compound; space group; method; result
tetragonal Dy2Mo2O7; I41/a; r²SCAN+U; "elastic stiffness constant C11 321 GPa; elastic stiffness constant C12 148 GPa; elastic stiffness constant C13 133 GPa; elastic stiffness constant C33 329 GPa; elastic stiffness constant C44 90.4 GPa; elastic stiffness constant C66 105 GPa"
triclinic La2CrO2Se2; P-1; r2SCAN meta-GGA; "elastic stiffness constant C44 48.3 GPa; elastic stiffness constant C55 23.9 GPa; elastic stiffness constant C66 31.3 GPa; elastic stiffness constant C14 5.1 GPa; elastic stiffness constant C15 2.0 GPa; elastic stiffness constant C16 8.6 GPa"
monoclinic Ag2BiScSe4; P2/m; r2SCAN meta-GGA; elastic stiffness constant C46 -4.1 GPa
Ca3LaIr2; C2/m; r2SCAN meta-GGA; elastic stiffness constant C46 -1.9 GPa
monoclinic La6AsSe2S3; C2/m; r²SCAN+rVV10; "elastic stiffness constant C11 184 GPa; elastic stiffness constant C12 26.2 GPa; elastic stiffness constant C13 31.8 GPa; elastic stiffness constant C22 135 GPa; elastic stiffness constant C23 81.3 GPa; elastic stiffness constant C33 127 GPa"
ScIrSb; F-43m; r2SCAN meta-GGA; "elastic stiffness constant C11 215 GPa; elastic stiffness constant C12 96.5 GPa; elastic stiffness constant C44 54.1 GPa"
BaSnNb2O8; C2/m; r2SCAN meta-GGA; elastic stiffness constant C46 -8.3 GPa
Cs2C3HO3N3·2H2O; Imm2; r2SCAN meta-GGA; "elastic stiffness constant C11 25.0 GPa; elastic stiffness constant C12 17.6 GPa; elastic stiffness constant C13 8.9 GPa; elastic stiffness constant C22 40.8 GPa; elastic stiffness constant C23 11.4 GPa; elastic stiffness constant C33 79.2 GPa"
orthorhombic La2NiSn4; Amm2; r2SCAN meta-GGA; "elastic stiffness constant C11 132 GPa; elastic stiffness constant C12 37.2 GPa; elastic stiffness constant C13 46.3 GPa; elastic stiffness constant C22 114 GPa; elastic stiffness constant C23 49.5 GPa; elastic stiffness constant C33 83.0 GPa"
monoclinic Ca2TaMoO6; P21/m; r²SCAN+U; elastic stiffness constant C46 0.2 GPa
Nb10Si6B; P-31m; r2SCAN meta-GGA; "elastic stiffness constant C11 411 GPa; elastic stiffness constant C12 126 GPa; elastic stiffness constant C13 105 GPa; elastic stiffness constant C33 386 GPa; elastic stiffness constant C44 115 GPa; elastic stiffness constant C15 14.6 GPa"
orthorhombic Sb2Se3; Pnma; r²SCAN+rVV10; "elastic stiffness constant C11 27.2 GPa; elastic stiffness constant C12 16.9 GPa; elastic stiffness constant C13 8.6 GPa; elastic stiffness constant C22 81.5 GPa; elastic stiffness constant C23 17.5 GPa; elastic stiffness constant C33 18.8 GPa"
Li2CrF6; P21/c; r²SCAN+U; "elastic stiffness constant C11 90.6 GPa; elastic stiffness constant C12 52.3 GPa; elastic stiffness constant C13 29.8 GPa; elastic stiffness constant C22 90.8 GPa; elastic stiffness constant C23 29.7 GPa; elastic stiffness constant C33 111 GPa"
triclinic YBi2MnO6; P1; r²SCAN+U; "elastic stiffness constant C11 170 GPa; elastic stiffness constant C12 63.2 GPa; elastic stiffness constant C13 52.5 GPa; elastic stiffness constant C22 134 GPa; elastic stiffness constant C23 47.6 GPa; elastic stiffness constant C33 76.7 GPa"
Nb2S9; P-1; r²SCAN+rVV10; "elastic stiffness constant C45 5.1 GPa; elastic stiffness constant C46 4.2 GPa; elastic stiffness constant C56 8.2 GPa"
trigonal Ti3Te4Se2; P3m1; r²SCAN+rVV10; "elastic stiffness constant C11 90.6 GPa; elastic stiffness constant C12 22.6 GPa; elastic stiffness constant C13 13.0 GPa; elastic stiffness constant C33 36.8 GPa; elastic stiffness constant C44 13.1 GPa; elastic stiffness constant C14 -4.5 GPa"
monoclinic La8CoNi2; C2/m; r2SCAN meta-GGA; "elastic stiffness constant C44 12.8 GPa; elastic stiffness constant C55 15.8 GPa; elastic stiffness constant C66 10.6 GPa; elastic stiffness constant C15 -4.9 GPa; elastic stiffness constant C25 -3.1 GPa; elastic stiffness constant C35 2.5 GPa"
monoclinic Pt5Cu; C2/m; r2SCAN meta-GGA; "elastic stiffness constant C44 51.6 GPa; elastic stiffness constant C55 81.8 GPa; elastic stiffness constant C66 90.3 GPa; elastic stiffness constant C15 -14.0 GPa; elastic stiffness constant C25 8.6 GPa; elastic stiffness constant C35 -3.3 GPa"
triclinic C18H30CdN4O6S2; P-1; r²SCAN+rVV10; "elastic stiffness constant C11 35.0 GPa; elastic stiffness constant C12 11.5 GPa; elastic stiffness constant C13 15.4 GPa; elastic stiffness constant C22 35.3 GPa; elastic stiffness constant C23 9.9 GPa; elastic stiffness constant C33 31.4 GPa"
orthorhombic YAlSe3; Cmc21; r²SCAN+rVV10; "elastic stiffness constant C44 5.7 GPa; elastic stiffness constant C55 25.5 GPa; elastic stiffness constant C66 9.4 GPa"
hexagonal Sc2NbZn6; P6/mmm; r2SCAN meta-GGA; "elastic stiffness constant C11 219 GPa; elastic stiffness constant C12 54.7 GPa; elastic stiffness constant C13 62.4 GPa; elastic stiffness constant C33 155 GPa; elastic stiffness constant C44 69.7 GPa"
triclinic Sr16Cu8O23; P-1; r2SCAN meta-GGA; "elastic stiffness constant C11 208 GPa; elastic stiffness constant C12 69.1 GPa; elastic stiffness constant C13 65.7 GPa; elastic stiffness constant C22 170 GPa; elastic stiffness constant C23 65.1 GPa; elastic stiffness constant C33 159 GPa"
monoclinic C12H10N4; P21/c; r²SCAN+rVV10; "elastic stiffness constant C44 7.7 GPa; elastic stiffness constant C55 3.9 GPa; elastic stiffness constant C66 5.1 GPa; elastic stiffness constant C15 0.6 GPa; elastic stiffness constant C25 1.7 GPa; elastic stiffness constant C35 8.4 GPa"
triclinic LaAgW2O8 (silver lanthanum tungstate); P-1; r2SCAN meta-GGA; "elastic stiffness constant C45 11.3 GPa; elastic stiffness constant C46 -14.0 GPa; elastic stiffness constant C56 -8.1 GPa"